Σ17 (410)[001] symmetric tilt grain boundary in fluorite NiSi2 by LAK + Landauer transport (remark: the same calculation in r2SCAN missed its lab check on pure metals' clean boundaries; a lower structure may exist) → specific resistance 3.82 fΩ m², mean electron reflection probability 65.7 %, Landauer conductance per area 0.1723 ×10¹⁵ S/m²
H penetration into stepped Ru(10-15), 1.0 H/nm², most stable surface site → most stable subsurface site within the top 2.15 Å by RPBE on rescaled rev-vdW-DF2 geometries → overall barrier (without zero-point energy) 1.23 eV
gas-phase reaction TeF → Te + F by a collision-limit estimate on ωB97M(2)//PBE0-D3(BJ) (remark: not checked against measurements; spin-orbit coupling is treated only roughly) → log10 of an upper bound on the high-pressure rate constant in s⁻¹ (200 °C) -22.7, log10 of an upper bound on the high-pressure rate constant in s⁻¹ (300 °C) -16.1, log10 of an upper bound on the high-pressure rate constant in s⁻¹ (400 °C) -11.4
bare, unpassivated amorphous Al2O3, surface O atom (bonded to 2 Al, and to Al of the adsorbate; level with the adsorbate-free surface's top heavy atom) beside intact adsorbed AlMe2Cl, surface coverage 0.90 nm⁻² by r2SCAN on r2SCAN+rVV10 geometries (remark: one small patch, and a learned potential made the glass; at best metastable, as a reacted form is lower) → Bader charge of O (ground state) -1.67 e, Bader charge of O (with the core hole, counting its charge) -0.95 e
amorphous Ga2O3, O atom (bonded to 3 Ga; 2.58 Å from the defect) at an O vacancy holding two H (charge 0; as two H on metals; the missing O was bonded to 3 Ga; nearest metals Ga at 1.6 Å, Ga at 1.8 Å, Ga at 2.7 Å, Ga at 2.8 Å and Ga at 3.4 Å) by r2SCAN (remark: not checked against measurements; a learned potential made the glass; with the core hole its sign may differ) → initial-state O 1s binding-energy shift (relative to its element's mean in the defect-free film) 0.09 eV, initial-state O 1s binding-energy shift (relative to the same atom without the defect) 0.38 eV
gas-phase dissociation Co(MeCp) → Co + MeCp by PBE0-D3(BJ)//ωB97X-D3(BJ) (remark: not checked against measurements) → bond dissociation energy at 0 K 2.67 eV
oxygen interstitial close to the amorphous SiO2/amorphous InGaZnO4 interface, 2.9 Å into the amorphous InGaZnO4 from interface 2, bonded to 2 O + 1 Zn at charge +2, bonded to 1 In + 1 Si + 2 Zn at charge -2 by r2SCAN (remark: one site in one model; the glass itself may hold the carrier; includes a wider rearrangement of the stack; not converged with the cell's size; an unsure charge correction; its depth differs with its charge; the same calculation in HSE06 missed its lab check) → transition level above valence band of amorphous InGaZnO4 (0/-2) 0.95 eV
chlorinated (-111) facet of m-HfO2 carrying 9.2 Cl per square nanometre, reaction Hf* + 4 Cl* + CH4(g) → Hf vacancy + HfCl3(CH3)(g) + HCl(g) at a top Hf atom (originally bonded to 4 O and 3 Cl), periodic surface cell, 1.31 nm² in area by r2SCAN+rVV10 (remark: this method missed its lab check on which materials etch; includes the strain of a crowded layer; may include a rearrangement of the surface) → overall reaction energy per atom removed 3.61 eV
HfO2-on-GaAs heterostructure with (110) substrate orientation, O atom (bonded to 3 Hf at 2.03 to 2.15 Å; 4.9 Å into the amorphous HfO2 from the interface) in a stack by PBEsol ΔSCF on HSE06 geometries (remark: atoms' shifts narrowly missed their lab check; one small model of the interface) → core-level O 1s binding-energy shift (relative to the mean line inside the amorphous HfO2) -0.33 eV, initial-state part of the O 1s shift (relative to the mean line inside the amorphous HfO2) -0.37 eV, final-state (screening) part of the O 1s shift (relative to the mean line inside the amorphous HfO2) 0.04 eV
P21/c monoclinic phase of HfO2 with Mg dopants at 3.12% of cation sites and charge-neutralizing O vacancies at 1.56% of sites, film constrained in plane to the (111) net of the polar phase, biaxially strained by +3%, own lowest-energy orientation, alloy modeled by one Hf31MgO63 SQS by LDA (remark: not checked against measurements) → calculated band gap (counting any defect levels) 3.8 eV
bare (0001) β-Si3N4, Cl atom (in ClH2Si; bonded to Si, and to Si of the surface) of reacted SiH2Cl2 (split into ClH2Si (on N and Si) and Cl (on Si)), surface coverage 0.67 nm⁻² by HSE06 ΔSCF on r2SCAN+rVV10 geometries (remark: not checked against measurements; the surface is metastable, as it has a lower form; other products may be lower) → core-level Cl 2p3/2 binding-energy shift (relative to Cl bonded to Si in gaseous SiH2Cl2) 0.10 eV
Ge–O bond breaking by HF(aq) in the oxide of SiGe modeled as a Ge(OH)2F-OSiH3 cluster, microsolvated by 3 extra waters, 1 mol/L etchant, associative route by ωB97M-V/SMD//B3LYP-D4 (remark: this method missed its lab check; in ωB97M-V/SMD it lies below a neighboring minimum, so is no barrier from that side) → Gibbs energy of the third transition state relative to the separated reactants (2 H transfers, 25 °C) 23.5 kJ/mol, Gibbs energy of the fourth transition state relative to the separated reactants (H transfer, 25 °C) 21.3 kJ/mol
gas-phase dissociative electron attachment e⁻ + Mo(CO)5(CNMe) → Mo(CO)4(CNMe)⁻ + CO, CNMe: methyl isocyanide by B2GP-PLYP-D3(BJ)//ωB97X-D3(BJ) (remark: not checked against measurements) → thermochemical threshold energy at 0 K 0.29 eV
process LuCl(g) + e⁻ → Lu(g) + Cl⁺(g) + 2e⁻ by ωB97M-V//ωB97X-D3(BJ) (remark: not checked against measurements; includes a large, rough spin-orbit shift; an atom's spin-orbit lowering may be too small) → thermochemical threshold energy at 0 K 18.63 eV
polar orthorhombic (Pca21) HfO2 with V on 6.25% of the cation sites and N on 3.12% of the anion sites, stress-free, one quasi-random Hf30V2O62N2 cell by LDA (remark: not checked against measurements) → lattice constant a 5.175 Å, lattice constant b 4.956 Å, lattice constant c 4.984 Å
free-standing 2H-MoS2 monolayer containing Cr_Mo beside V_S by r2SCAN+rVV10 (remark: not checked against measurements) → binding energy (positive if they attract) (between neutral defects) 0.28 eV
Si-I, nearest-neighbor Au_{Si}–In_{Si} pair, total spin moment of 2 μB in the 0 charge state and 1 μB in the -1 charge state by DD-r2SCAN (remark: the spin is unsure) → transition level above valence band (0/-1) 0.65 eV, transition level below conduction band (0/-1) 0.50 eV
gaseous WCl2Br2, name: dibromodichlorotungsten by ωB97M-V//ωB97X-D3(BJ) (remark: the singlet is spin-contaminated, so the true gap is probably about twice this) → electronic energy of the singlet relative to the triplet 0.31 eV
substitutional Mg at a site 4.1 Å below the Cu(111) surface by RPBE on rescaled rev-vdW-DF2 geometries (remark: the same calculation in rev-vdW-DF2 missed its lab check on pure metals) → substitution energy (Mg taken from solid Mg, Cu returned to solid Cu) -0.09 eV
bond cleavage in CHNH2* to yield NH2* and CH* on the Si-terminated HfSi(210) slab (bulk cell with b < c < a) by optB88-vdW//rev-vdW-DF2 (remark: the same calculation in rev-vdW-DF2 missed its lab check) → activation barrier from the adsorbed reactant 0.83 eV
MoH2Cp2 adsorbed on Mo(110) precovered with 4.6 H per nm², slab area 1.75 × 10⁻¹⁴ cm² per cell by rev-vdW-DF2 (remark: this method missed its lab check on clean surfaces) → adsorption energy (negative if bound) -4.48 eV
amorphous In-Ga-Zn oxide (In:Ga:Zn = 1:3:6), Ga atom (bonded to 4 O; 3.20 Å from the defect) at an O vacancy holding one H (charge +1; as H on metal; the missing O was bonded to 1 In, 2 Ga and 1 Zn; nearest metals Ga at 1.8 Å, Zn at 1.9 Å, In at 2.6 Å, Ga at 2.9 Å and Ga at 3.3 Å) by r2SCAN (remark: not checked against measurements; a learned potential made the glass; includes a lasting rearrangement of the glass; without the cell's charged background, about 0.2 eV higher per unit of positive charge; with the core hole its sign may differ) → initial-state Ga 1s binding-energy shift (relative to its element's mean in the defect-free film) -0.11 eV, initial-state Ga 1s binding-energy shift (relative to the same atom without the defect) -0.31 eV
gaseous InMe3(SMe2), name: (dimethyl sulfide)trimethylindium by ωB97M-V without VV10//ωB97X-D3(BJ) → dipole moment 3.60 D
amorphous InGaZnO4 of low density (5.24 g/cm³), O atom (bonded to 2 Ga and 2 Zn; 3.93 Å from the defect) at an O vacancy (charge +2; the missing O was bonded to 2 In and 2 Zn; nearest metals In at 2.4 Å, Zn at 2.4 Å, Zn at 2.5 Å, In at 2.7 Å and Ga at 3.4 Å) by r2SCAN (remark: not checked against measurements; a learned potential made the glass; without the cell's charged background, about 0.2 eV higher per unit of positive charge; with the core hole its sign may differ) → initial-state O 1s binding-energy shift (relative to its element's mean in the defect-free film) 0.69 eV, initial-state O 1s binding-energy shift (relative to the same atom without the defect) 0.01 eV